| Crystal | System | Functional | Remark | Decadic logarithm of the uptake rate ratio r(Mo(110))/r(SiO₂) at 150 °C | Decadic logarithm of the uptake rate ratio r(Mo(110))/r(SiO₂) at 250 °C | Decadic logarithm of the uptake rate ratio r(Mo(110))/r(SiO₂) at 350 °C |
|---|---|---|---|---|---|---|
| bare Mo(110) vs. a-SiO₂ (4.1 OH/nm²) | initial uptake of bis(tert-butylimido)bis(dimethylamido)molybdenum with no inhibitor, at 10 Pa precursor | transition-state theory on optB88-vdW//r²SCAN+rVV10 (no better than guessing on published processes) | r2SCAN+rVV10 missed its lab check on sticking probabilities; first steps on ideal surfaces, not a film's selectivity; one patch of a glass that a learned potential made; the slab has a lower form; this approach missed its lab check on selectivity; uptake on Mo(110) may be too high; uptake on SiO2 may be too high | 0.0 | 0.0 | 0.0 |